chalcopyrite ZnSiAs2 by derived from VASP (r2SCAN) and from the RPA on formation and cohesion (on r2SCAN's orbitals) → discrepancy in energy of formation between the random-phase approximation and the exchange-correlation functional 0.01 eV per atom